Calculated properties

Compound & Space group & Case & expt. & Theory & Remark & Result \\
\hline
Lu$_5$Cu$_4$Zr$_{10}$N$_{20}$ & Cm & - & - & r²SCAN & - & volume 13 Å3/atom \\
Ti(CN$_2$)$_2$ & Pbcn & - & - & HSE & - & calculated E$_g$^dir 2.57 eV \\
Cd$_2$SbBr$_2$ & P2$_1$ & - & - & r²SCAN & - & bulk modulus K 25 GPa \\
Ir3Pt2Bi2Sb4 & P-3m1 & - & - & r2SCAN+D4 & - & calculated VBM–CBM gap 0.0 eV \\
CuHf$_4$S$_8$ & P3m1 & - & - & r²SCAN & - & density 6.22 g cm⁻³; energy above the convex hull of competing phases 44 meV atom⁻¹; cohesive energy 5.70 eV atom⁻¹; DOS at the Fermi level 0.36 per eV per atom \\
BiSbTeS$_2$ & Pnma & - & - & r2SCAN+D4 & - & total magnetic moment per atom 0.0 μB/atom \\
Tl$_4$TiO$_4$ (100) surface & P4$_2$/n & - & - & r2SCAN+rVV10 & - & ionization potential (IP) 4.9 eV \\
Ta9Au2 & I4/mmm & - & - & r²SCAN & - & volume 18 Å3/atom \\
LN-type ZnTiO$_3$ & - & - & ZnTiO3 (R-3): band gap 3.1 eV & HSE & - & calculated VBM–CBM gap 4.6 eV \\
Be$_{31}$InPTe$_{31}$ & P1 & - & - & r²SCAN & - & formation enthalpy -0.5 eV atom⁻¹ \\
Rb$_{11}$Al$_{10}$Si$_{10}$ & I4/m & - & - & r2SCAN+rVV10 & - & density 2.07 g cm⁻³; energy above the convex hull of competing phases 38 meV atom⁻¹; cohesive energy 3.14 eV atom⁻¹; DOS at the Fermi level 0.19 per eV per atom \\
Sc2PtAs & Cmcm & - & - & r²SCAN & - & calculated VBM–CBM gap 0.0 eV \\
Pb$_3$Te$_4$ (01-15) surface & R-3m & - & - & r2SCAN+rVV10 & - & γ$_{surf}$ 0.3 J m-2 \\
Rb2Zn3O4 & C2/c & (010) surface & - & r²SCAN & - & γ$_{surf}$ 0.5 J m-2 \\
PtInSi$_4$P$_3$ (011) surface & P1 & - & - & GGA-PBEsol & may be polar & γ$_{surf}$ 1.1 J m-2 \\
ScSbO4 & P2/c & (102) surface & - & band alignment in G0W0 (on r2SCAN's bands) & - & ionization energy (G0W0) 9.28 eV; one-shot GW electron affinity at the most stable facet 4.70 eV \\